Calculations on cubic InLi2Ni (space group F-43m, #216) (-2.4% biaxial strain in the (111) plane) with DFT-PBEsol yield a density of states within about 0.2 eV of the Fermi level of 0.446 states/eV per atom, a mean Fermi velocity of 6.981 10⁵ m/s, an energy relative to the unstrained cell of 8.095 meV/atom and a mean in-plane stress, positive in tension of -3.683 GPa. Calculations on Cs2Pb2ClBr5 (space group Fmm2) (-2.4% biaxial strain in the (010) plane) with DFT-r2SCAN yield an electron effective mass of 0.26 electron masses. Calculations on monoclinic O3SiZn (space group C2/m, #12) (+3% uniaxial strain along [010]) with DFT-PBE yield an electron effective mass of 0.30 electron masses. Calculations on Al2S2Te (space group I41md) (on the lattice of Ga2S2Te) with HSE06@PBE yield a calculated band gap of 3.5 eV. Calculations on trigonal Hg3S2Se (space group P3m1, #156) with DFT-r2SCAN (remark: without LO-TO splitting) yield a highest zone-center phonon of 270 cm⁻¹. Calculations on orthorhombic NaNbO3 (space group Amm2, #38) (-1% uniaxial strain along [010]) with DFT-PBEsol yield an energy relative to the unstrained cell of 0.759 meV/atom and a uniaxial stress, positive in tension of -1.968 GPa. Calculations on orthorhombic InN3Sc2 (space group Immm, #71) (+2.25% shear strain between [100] and [010]) with PET-OMAD-S (machine-learned potential) (remark: without LO-TO splitting) yield a highest zone-center phonon of 543 cm⁻¹. Calculations on monoclinic GaN6Sc4Y (space group Cm, #8) with DFT-r2SCAN yield a hole mass (harmonic mean over directions) of 0.645 m_e.